Formula	Symmetry	Case	Method	Electron affinity χ [eV]
chalcopyrite silver gallium sulfide	I-42d, #122	(110) face, 5.9 Å film	HSE06@PBE	4.1